DFT results

Formula	Symmetry	Functional	Remark	Result
Fm-3m CaF2(110) on R-3c AlF3(10-14)	-	r2SCAN+rVV10 with HSE06 band edges	-	valence band step from the substrate to the film 1.11 eV; conduction band step from the substrate to the film -0.145 eV
PtTl on a-SiO$_2$	-	r2SCAN with HSE06 band edges	a learned potential made the glass; doubtful	p-SBH 5.44 eV
thorium(111)/4H silicon carbide (0001)B, fit 2	-	r2SCAN+rVV10	-	d$_{min}$ (film–substrate) 2.49 Å; interfacial dipole shift -1.94 eV
In2Al4O9	P-3c1	r2SCAN meta-GGA	-	cell volume per atom 9.8 Å³/atom
Th$_2$N$_2$Te(101)/tin dioxide (110)	-	r2SCAN+rVV10	-	separation work 1.33 J/m2; d$_{min}$ (film–substrate) 2.05 Å; interfacial dipole shift -2.46 eV
tungsten trioxide (001)/strontium carbonate (101)	-	r2SCAN+rVV10	-	separation work 0.423 J/m2; d$_{min}$ (film–substrate) 2.32 Å; interfacial dipole shift 0.904 eV
zirconium nitride in contact with cadmium telluride (110)	-	r2SCAN with HSE06 band edges	this method failed a lab check: a barrier's change between two contacts on one III–V crystal; this method failed a lab check: a barrier's change between two nitrides or other such compounds on Si or Ge	n-SBH 0.107 eV; p-SBH 1.14 eV
Sc$_6$Os$_7$Al$_{16}$	Fm$\bar{3}$m, no. 225	r2SCAN meta-GGA	-	bulk modulus K 152 GPa